formula & case & theory & remark & E$_{TS}$ − E$_{gas}$ for permeation (TS: highest point of the easiest path through the glass, gas: free-gas reference state) [eV] & percolation barrier for diffusion through the glass, measured from the deepest site [eV] \\
\hline
a-SiO$_{2}$ after densification & one Ar atom, diffusion bottleneck of a single cell, in an Si9O9 ring, centered 1.99 Å from the closest atom of the guest-free glass, closest contact d(Ar–O) = 2.54 Å & PBE0-D3(BJ) on r2SCAN+rVV10 geometries & not checked against measurements; the glass is a bond-switching model & 2.29 & 2.16 \\